| compound | case | theory | remark | shortest bond length Si-Si [Å] | longest bond length Si-Si [Å] | bond length Si-C (to the adsorbate) [Å] |
|---|---|---|---|---|---|---|
| Si(100)-(2×1), with one Cl on each dimer atom | surface Si atom (bonded to 3 Si, and to C of the adsorbate; 1.9 Å below the adsorbate-free surface's top heavy atom) beside reacted C2H2 (turned into C2H2Cl (with Cl from the slab, on Si)), coverage 0.85 per nm² | r2SCAN+rVV10 | other products may be lower | 2.36 | 2.42 | 1.85 |